Crystal; Theory; Remark; Average band velocity magnitude at EF [10⁵ m/s]
L12 Pt3Ag; DFT-PBE; doubtful; 3.805